First-principles data

compound & symmetry & theory & ΔH_mix from the Fd-3m end members Ge and C [meV/atom] \\
\hline
Ge5C3 & P-43m, cubic & r2SCAN meta-GGA & 577.2 \\